Simulation summary

Task: estimate the hybrid DFT (HSE06) result for calcium incorporated on the gallium sublattice (Ca_Ga) in gallium mononitride (charge +1, spin 1, about Cs symmetry, nucleus: Ga with 4 N at 1.93 to 1.95 Å, 4.68 Å from the atom with the most spin, mean of 2 alike) (remark: the sign means little, as η is near 1).
Answer: quadrupole coupling eQVzz/h of ⁶⁹Ga 5.24 MHz and field-gradient asymmetry η 1

Q: What does r²SCAN on HSE06 geometries give for Be on Ga's site next to Sn on Ga's site in β-Ga2O3 (C2/m) (charge +1, spin 1/2, on the Ga site with 4 O at a mean 1.84 Å and the Ga site with 6 O at a mean 2.00 Å, about Cs symmetry, nucleus: Ga with 6 O at 1.92 to 2.10 Å, 2.1 Å from the atom with the most spin, mean of 2 alike)?
A: The quadrupole coupling eQVzz/h of ⁶⁹Ga is 18.9 MHz and the net spin on the atom (in its Voronoi cell) is -0.007 electrons.